Simulation summary

## low-density amorphous structure of InGaZnO4 at 5.53 grams per cubic centimetre, O atom (bonded to 2 In and 1 Zn; 3.41 Å from the defect) at an O vacancy holding one H (charge -1; as H on metal; the missing O was bonded to 3 In and 1 Ga; nearest metals Ga at 1.9 Å, In at 2.6 Å, In at 2.7 Å, In at 3.1 Å and Ga at 3.2 Å)
r²SCAN results
remark: such values missed their lab check; a learned potential made the glass; metals trap two of the electrons, and in HSE06 such forms are almost never as stable as charge +1; includes a lasting rearrangement of the glass
quadrupole coupling C_Q of ¹⁷O: 4.76 MHz
field-gradient asymmetry η: 0.55